Calculated properties

Crystal  Symmetry  Case  Functional  Remark  Result
V2Zn2C  R-3m  -  DFT-PBEsol  -  volume per atom 12.2 Å³ per atom
Y2H2SeS3  Pm  uniaxially strained by +0.75% along [010]  PET-OMat-S+D3(BJ) (machine-learned potential)  -  strain energy per atom 0.269 meV per atom; uniaxial stress (+ tensile, − compressive) 0.532 GPa
Heusler TiFe2Sn  Fm-3m  -  HSEsol  -  computed bandgap 1.52 eV
MgCdSSe  P3m1  at 4 GPa  PET-OMat-S (machine-learned potential)  without LO-TO splitting  ω_max(Γ) 338 1/cm
V2Ru2CoPt3  Fmmm  -  DFT-PBEsol  -  density of states within about 0.4 eV of the Fermi energy 0.937 states/eV per atom; G_Hill 177.4 GPa; aggregate Young's modulus Y (VRH) 443.6 GPa; maximum zone-centre phonon frequency ω_max of the modelled cell 260.6 1/cm; Hill-averaged Poisson ratio 0.250; polycrystalline longitudinal elastic wave velocity vl 6.007 km/s
CaAgP  P63/mmc  -  DFT-PBEsol  doubtful: the gap is so narrow that the bands may be crossed or inverted  computed bandgap 0.10 eV
RuZnGa2  P4/mmm  -  AM05  -  volume per atom 13.8 Å³ per atom
In3IrAu2  P4/mmm  -  r²SCAN+D3(BJ)-ATM  -  density of states within about 0.2 eV of the Fermi energy 0.340 states/eV per atom